DFT results

Calculations on a C atom (in C2H5Cl3Mo; bonded to 2 H, C and Mo) of the adsorbed product of the step O-MoCl4* + BEt3 → O-MoEtCl3* + BEt2Cl (earlier: MoCl5 binds at O-H and loses Cl as HCl) on α-cristobalite SiO2(101) with 4.9 Q³ silanols/nm² (coverage 0.61 × 10¹⁴ cm⁻²) with r2SCAN+rVV10 (remark: the product may have lower forms) yield a bond length C-H of 1.09 Å, a bond length C-C of 1.53 Å, a bond length C-Mo of 2.12 Å and a height above the adsorbate-free surface's top heavy atom of 2.5 Å.

Calculations on a C atom (in C4H12N, which has no bond to the surface; bonded to 2 H, N and C) of reacted BuNH2 (turned into C4H12N (with H from the slab, with no bond to the surface)) on TiN(111), with a full layer of O in the places of the next N, and H on one O in three (coverage 1.08 per nm²) with r2SCAN+rVV10 (remark: an idealized termination; other products may be lower) yield a bond length C-H of 1.09 Å, a bond length C-N of 1.48 Å, a bond length C-C of 1.52 Å and a height above the adsorbate-free surface's top heavy atom of 3.3 Å.

With r2SCAN+rVV10, we obtain for a C atom (bonded to H, 2 C and N; one of 2 alike) of intact adsorbed SiH3(NiPr2) on clean α-Al2O3(0001) (coverage 0.73 × 10¹⁴ cm⁻²) (remark: at best metastable, as a reacted form is lower) a bond length C-H of 1.09 Å, a shortest bond length C-C of 1.52 Å, a longest bond length C-C of 1.53 Å, a bond length C-N of 1.54 Å and a height above the adsorbate-free surface's top heavy atom of 2.7 Å.

With r2SCAN+rVV10, we obtain for a C atom (bonded to H and 2 C, and to Ir of the surface; one of 2 alike) of intact adsorbed Pt(MeCp)Me3 on bare Ir(111) (coverage 0.98 per nm²) a bond length C-H of 1.09 Å, a shortest bond length C-C of 1.48 Å, a longest bond length C-C of 1.52 Å, a bond length C-Ir (to the surface) of 2.15 Å and a height above the adsorbate-free surface's top heavy atom of 2.2 Å.

Calculations on a C atom (in C2H6N; bonded to 3 H and N; one of 2 alike) of the adsorbed product of the step Ti(NMe2)4 → Ti(NMe2)3* + NMe2* on adsorbate-free Mo (110) facet (coverage 0.89 × 10¹⁴ cm⁻²) with r2SCAN+rVV10 (remark: the product may have lower forms) yield a bond length C-H of 1.10 Å, a bond length C-N of 1.47 Å and a height above the adsorbate-free surface's top heavy atom of 2.8 Å.

Calculations on a C atom (in C11H24HfN3; bonded to H, 2 C and Hf; one of 5 alike) of reacted HfCp(NMe2)3 (split into C9H17HfN2 (on O) and C2H7N (with H from the slab, with no bond to the surface)) on amorphous HfO2 with 6.7 OH per nm² (coverage 0.84 per nm²) with r2SCAN+rVV10 (remark: one small patch, and a learned potential made the glass; other products may be lower) yield a bond length C-H of 1.08 Å, a shortest bond length C-C of 1.40 Å, a longest bond length C-C of 1.41 Å, a bond length C-Hf of 2.67 Å and a height above the adsorbate-free surface's top heavy atom of 1.3 Å.

Calculations on a C atom (bonded to H and 2 C, and to Ru of the surface) of intact adsorbed hexafluoroacetylacetone (enol) on adsorbate-free Ru (0001) facet (coverage 0.99 × 10¹⁴ cm⁻²) with r2SCAN+rVV10 yield a bond length C-H of 1.09 Å, a shortest bond length C-C of 1.44 Å, a longest bond length C-C of 1.47 Å, a bond length C-Ru (to the surface) of 2.25 Å and a height above the adsorbate-free surface's top heavy atom of 2.1 Å.

Calculations on a C atom (bonded to H and 2 C, and to N of the surface; C-C 1.55 to 1.57 Å, C-surface N 1.49 Å) of intact adsorbed aniline on bare (0001)-oriented β-Si3N4 surface (coverage 0.67 × 10¹⁴ cm⁻²) with r2SCAN+rVV10 (remark: the surface is metastable, as it has a lower form) yield a bond length C-H of 1.09 Å and a height above the adsorbate-free surface's top heavy atom of 1.0 Å.

With r2SCAN+rVV10, we obtain for a C atom (in C3H10AlN; bonded to 3 H and N; one of 3 alike) of reacted AlH3(NMe3) (split into C3H11AlN (on Ni and Si) and H (on Si)) on bare (010) surface of NiSi (space group Pnma, b < a and b < c) (coverage 0.89 × 10¹⁴ cm⁻²) (remark: the thin slab distorts; the surface is metastable, as it has a lower form; other products may be lower) a bond length C-H of 1.09 Å, a bond length C-N of 1.48 Å and a height above the adsorbate-free surface's top heavy atom of 3.7 Å.